First-principles data

Task: estimate the DFT (PBEsol) result for GaAlN2 (No. 31).
Answer: static dielectric constant κ 9.4

Q: What does DFT (PBE) give for a (001) film of TaC (about 13 Å thick, with Mo for the outermost Ta)?
A: The workfunction is 4.20 eV.

Q: What does PET-OMAD-S (machine-learned potential) give for B_Si in stannite Cu2HgSiTe4 (1 in 4)?
A: The substitution energy is 0.89 eV.

Task: estimate the r2SCAN meta-GGA result for Nb12Al2GaSn (Fm-3).
Answer: ΔHf -0.23 eV atom⁻¹